First-principles data

Calculations on the (110) surface of TiV5 (C2/m) (3.6 Å film) with hybrid DFT (HSE06) yield a calculated band gap E_g of 0.0 eV. With AK13, we obtain for BaSrZnBi2 (#36) a calculated band gap E_g of 0.8 eV. Calculations on the (100) surface of Mn2AlSi (I4/mmm) (5.6 Å film) with HISS yield a calculated band gap E_g of 0.0 eV. With hybrid DFT (HSE06), we obtain for the (110) Sc3CoCu2 surface (#123) (8.9 Å thick film) a calculated band gap E_g of 0.0 eV. With DFT (PBEsol), we obtain for the (101) Zr5GaSn2 surface (#140) (12.2 Å thick film) a calculated band gap E_g of 0.0 eV. With DFT (r2SCAN), we obtain for the (100) Ta2Mo surface (#12) (16.0 Å thick film) a calculated band gap E_g of 0.0 eV. Calculations on Pt2CoAl3 (#123) with AM05 yield a calculated band gap E_g of 0.0 eV. With DFT (PBEsol), we obtain for Cu4Ge2Se5S (#1) a calculated band gap E_g of 0.0 eV. With hybrid DFT (HSE06), we obtain for BaPd5Ga2 (#71) a calculated band gap E_g of 0.0 eV. With hybrid DFT (HSE06), we obtain for the (110) TiTe4 surface (#124) (9.1 Å thick film) a calculated band gap E_g of 0.5 eV. With hybrid DFT (HSE06), we obtain for the (110) TaAu2Cu surface (#99) (4.1 Å thick film) a calculated band gap E_g of 0.0 eV. With DFT-LDA, we obtain for the (11-20) BaCaIrGa surface (#160) (6.5 Å thick film) a calculated band gap E_g of 0.0 eV.